In2Sr3O5Br2 (space group I4/mmm)
functional: r2SCAN+rVV10
average QTAIM charge of Sr: 1.61 e
average QTAIM charge of In: 1.91 e
average QTAIM charge of O: -1.41 e
average QTAIM charge of Br: -0.78 e